When Nb is calculated with GGA-PBEsol, the D(E) averaged from about 0.2 eV below to about 0.2 eV above EF is 1.491 states/eV per atom and the average electron speed at the Fermi level is 5.703 10⁵ m/s.

When a sheet of Mo2Ta2Se3Te5 is calculated with r²SCAN (remark: doubtful), the work function Φ is 4.85 eV.